First-principles data

amorphous InZnO_x (In/Zn = 1/5), Zn atom (bonded to 4 O; 3.87 Å from the defect) at interstitial H (charge -1; as a hydroxyl; nearest metals Zn at 2.4 Å, Zn at 2.4 Å, Zn at 2.4 Å, Zn at 2.6 Å and Zn at 2.7 Å); DFT (r2SCAN) (remark: not checked against measurements; a learned potential made the glass; metals trap two of the electrons, and in HSE06 such forms are almost never as stable as charge +1; includes a lasting rearrangement of the glass; without the cell's charged background, about 0.2 eV higher per unit of positive charge; with the core hole its sign may differ); initial-state Zn 1s binding-energy shift (relative to its element's mean in the defect-free film) -0.18 eV; initial-state Zn 1s binding-energy shift (relative to the same atom without the defect) 0.00 eV
amorphous Ga-Zn oxide (Ga:Zn = 1:2), Zn atom (bonded to 4 O; 3.95 Å from the defect) at an O vacancy (charge 0; the missing O was bonded to 3 Ga; nearest metals Ga at 1.4 Å, Ga at 1.7 Å, Ga at 2.4 Å, Zn at 3.4 Å and Zn at 3.7 Å); DFT (r2SCAN) (remark: not checked against measurements; a learned potential made the glass; includes a lasting rearrangement of the glass; with the core hole its sign may differ); initial-state Zn 1s binding-energy shift (relative to its element's mean in the defect-free film) 0.11 eV; initial-state Zn 1s binding-energy shift (relative to the same atom without the defect) -0.07 eV
amorphous GaZnO_x (Ga/Zn = 1/1), Zn atom (bonded to 3 O and 1 H; to 4 O without the defect; 1.77 Å from the defect) at an O vacancy holding two H (charge +2; as one H on metal and a hydroxyl; the missing O was bonded to 2 Ga and 1 Zn; nearest metals Ga at 1.5 Å, Zn at 2.4 Å, Ga at 2.5 Å, Zn at 3.1 Å and Zn at 3.3 Å); DFT (r2SCAN) (remark: not checked against measurements; a learned potential made the glass; without the cell's charged background, about 0.2 eV higher per unit of positive charge; with the core hole its sign may differ); initial-state Zn 1s binding-energy shift (relative to its element's mean in the defect-free film) 0.94 eV; initial-state Zn 1s binding-energy shift (relative to the same atom without the defect) 0.84 eV
amorphous multicomponent oxide with In, Ga and Zn cations in a mole ratio of 1:3:6, Zn atom (bonded to 4 O; 2.86 Å from the defect) at an O vacancy (charge 0; the missing O was bonded to 1 Ga and 2 Zn; nearest metals Zn at 1.3 Å, Ga at 1.6 Å, Ga at 2.8 Å, Zn at 2.9 Å and Zn at 3.4 Å); DFT (r2SCAN) (remark: not checked against measurements; a learned potential made the glass; with the core hole its sign may differ); initial-state Zn 1s binding-energy shift (relative to its element's mean in the defect-free film) 0.24 eV; initial-state Zn 1s binding-energy shift (relative to the same atom without the defect) 0.30 eV
amorphous In-Ga-Zn oxide (In:Ga:Zn = 1:1:4), Zn atom (bonded to 4 O; 3.39 Å from the defect) at interstitial H (charge +1; as a hydroxyl; nearest metals Zn at 2.4 Å, Ga at 2.4 Å, Zn at 2.6 Å, In at 2.7 Å and Ga at 3.3 Å); DFT (r2SCAN) (remark: not checked against measurements; a learned potential made the glass; includes a lasting rearrangement of the glass; without the cell's charged background, about 0.2 eV higher per unit of positive charge; with the core hole its sign may differ); initial-state Zn 1s binding-energy shift (relative to its element's mean in the defect-free film) 0.50 eV; initial-state Zn 1s binding-energy shift (relative to the same atom without the defect) 0.11 eV
amorphous Ga-Zn oxide (Ga:Zn = 1:5), Zn atom (bonded to 3 O; to 4 O without the defect; 1.49 Å from the defect) at an O vacancy (charge 0; the missing O was bonded to 1 Ga and 2 Zn; nearest metals Ga at 1.5 Å, Zn at 1.5 Å, Zn at 1.8 Å, Ga at 3.1 Å and Zn at 3.2 Å); DFT (r2SCAN) (remark: not checked against measurements; a learned potential made the glass; with the core hole its sign may differ); initial-state Zn 1s binding-energy shift (relative to its element's mean in the defect-free film) 0.84 eV; initial-state Zn 1s binding-energy shift (relative to the same atom without the defect) 1.02 eV
amorphous GaZnO_x (Ga/Zn = 2/1), Zn atom (bonded to 4 O; 3.16 Å from the defect) at an O vacancy (charge +2; the missing O was bonded to 2 Ga and 1 Zn; nearest metals Ga at 1.9 Å, Ga at 2.0 Å, Zn at 2.0 Å, Zn at 3.2 Å and Ga at 3.3 Å); DFT (r2SCAN) (remark: not checked against measurements; a learned potential made the glass; includes a lasting rearrangement of the glass; without the cell's charged background, about 0.2 eV higher per unit of positive charge; with the core hole its sign may differ); initial-state Zn 1s binding-energy shift (relative to its element's mean in the defect-free film) 0.08 eV; initial-state Zn 1s binding-energy shift (relative to the same atom without the defect) -0.05 eV
amorphous InZnO_x (In/Zn = 1/2), Zn atom (bonded to 4 O; 3.35 Å from the defect) at an O vacancy (charge +2; the missing O was bonded to 1 In and 3 Zn; nearest metals Zn at 2.0 Å, Zn at 2.1 Å, Zn at 2.5 Å, In at 2.8 Å and In at 2.9 Å); DFT (r2SCAN) (remark: not checked against measurements; a learned potential made the glass; includes a lasting rearrangement of the glass; without the cell's charged background, about 0.2 eV higher per unit of positive charge; with the core hole its sign may differ); initial-state Zn 1s binding-energy shift (relative to its element's mean in the defect-free film) -0.02 eV; initial-state Zn 1s binding-energy shift (relative to the same atom without the defect) 0.14 eV